Simulation summary

formula & symmetry & case & method & IP [eV] \\
\hline
BaSr3Bi2O & I4mm & (107) surface, ending in Bi over Ba, Sr, O (out of SrO) and Sr, from the bulk band edges & HSE06 & 3.33 \\
Ca2NiRuO6 & C2/m & (001) surface, ending in half a plane of Ni over O, from the bulk band edges & r2SCAN & 4.51 \\
rhombohedral Mg1 O2 V1 & R-3m & (10-110)-oriented surface, O termination above MgV, from the bulk band edges & r2SCAN+U & 4.26 \\
K2TiF6 & P-3m1 & (10-10) surface, ending in K over F, from the bulk band edges & HSE06 & 9.01 \\